Task: estimate the HSE06 ΔSCF on r²SCAN+rVV10 geometries result for a C atom (in C6H19HfN4; bonded to 3 H and N; one of 2 alike) of the adsorbed product of the step O-Hf(NEtMe)3* + N2H4 → O-Hf(NEtMe)2(NHNH2)* + HNEtMe (earlier: Hf(NEtMe)4 binds at O-H and loses NEtMe as HNEtMe) on α-cristobalite SiO2(101) with 4.9 single silanols per nm² (coverage 0.61 per nm²) (remark: not checked against measurements; the product may have lower forms).
Answer: C 1s binding-energy shift relative to gas-phase Hf(NEtMe)4 (C bonded to 3 H and N), averaged over 4 atoms of this kind 0.09 eV